Simulation summary

| Crystal | Case | Method | Remark | Formation energy (charge 0) [eV] | Formation energy (charge -1) [eV] | Formation energy (charge -2) [eV] |
|---|---|---|---|---|---|---|
| a Si vacancy near the interface of pseudomorphic Si0.5Ge0.5 on Si(001) | 3.5 Å into the Si0.5Ge0.5 from interface 1, at a site bonded to 2 Ge + 2 Si, Fermi level at the VBM of Si0.5Ge0.5, against Si | r2SCAN | one site in one model; not checked against measurements | 3.06 | 3.22 | 3.49 |